Simulation summary

Compound & Symmetry & Theory & Result \\
\hline
CdZnSeS & Pmm2 & DFT-PBE & average volume per atom 25 Å^3/atom \\
W2SSe3 & C2/m & r2SCAN+D3(BJ) & hole effective mass (harmonic mean over directions) 0.797 m₀ \\